Simulation summary

* In2GaAl2P5 (R3m): DFT (PBEsol) CBM effective mass 0.13 m₀
* ScAl3O6 (Cm), +3.6% biaxial strain in the (100) plane, other dimensions held: WC CBM effective mass 0.45 m₀
* 2H-gallium phosphide, +0.75% biaxial strain in the (0001) plane: DFT (PBEsol) CBM effective mass 0.17 m₀ [experimental value: GaP (F-43m): electron mass = 0.25 m_e (n-type, cyclotron mass, B along [100], pulsed-field cyclotron resonance)]
* CrMoO6 (P21/m), -0.75% biaxial strain in the (001) plane: AM05 CBM effective mass 1.44 m₀
* KYSn2O6 (I-42m): DFT (PBEsol) CBM effective mass 0.31 m₀
* WSTe (R3m), at 2 GPa: TASK CBM effective mass 0.41 m₀
* ScInN2 (C2): r2SCAN+D3(BJ) CBM effective mass 0.23 m₀
* ordered AlAs0.5Sb0.5 (Pmn21), -3% uniaxial strain along [010]: GLLB-SC (remark: doubtful) CBM effective mass 0.33 m₀
* ordered W0.75Mo0.25O3 (P4), -1% biaxial strain in the (001) plane: PW91+U (remark: doubtful) CBM effective mass 0.29 m₀
* Ga2PCl (P-6m2): rev-vdW-DF2 (remark: doubtful) CBM effective mass 0.61 m₀
* MgZn5S6 (Cm): DFT (PBE) CBM effective mass 0.19 m₀
* Sc2BiSbSe4Te2, sheet, -1% biaxial strain in its plane: DFT (PBEsol) (remark: doubtful) CBM effective mass 0.86 m₀
* AlBN2 (Pmm2): DFT (r2SCAN) CBM effective mass 0.48 m₀
* gallium selenide, isolated sheet: DFT (PBE) CBM effective mass 0.16 m₀
* Al3As2Sb (P3m1): DFT (r2SCAN) CBM effective mass 0.34 m₀
* Ba2LaNbO6 (C2/m): DFT (LDA) CBM effective mass 0.77 m₀
* Cd4Se3Te (Cm), +3.38% shear strain between [010] and [100]: WC CBM effective mass 0.05 m₀
* Ge2N2O (Cmc21), +1.5% biaxial strain in the (001) plane: DFT (PBE) CBM effective mass 0.30 m₀
* Sn2SbVO6 (Amm2): LDA+U CBM effective mass 0.40 m₀
* ordered Hf0.75Ti0.25O2 (P4/mmm), at 20 GPa: optB86b-vdW+U CBM effective mass 1.78 m₀
* La3AgGeS7 (P63), -1% biaxial strain in the (0001) plane: DFT (PBE) CBM effective mass 0.96 m₀
* WSSe (Cm), +1.6% biaxial strain in the (100) plane: DFT (LDA) CBM effective mass 0.47 m₀
* Ba4Hf2ZrTiO12 (I4mm), -0.5% uniaxial strain along [100]: DFT (PBEsol) CBM effective mass 0.70 m₀
* titanium tetrachloride (P2/c), on the lattice of HfCl4: DFT (PBE) (remark: doubtful) CBM effective mass 6.59 m₀